{"compound": "PuMn3Cs2F12", "space_group": "No. 12", "method": "r2SCAN+U", "zz component of the Cs electric-field-gradient tensor in its principal axis system [×10²¹ V/m²]": -1.16, "ηQ(Cs)": 0.58, "Cs quadrupolar coupling constant CQ (absolute value) [MHz]": 0.096, "highest zero-field quadrupole resonance frequency of the Cs nuclei [MHz]": 0.020}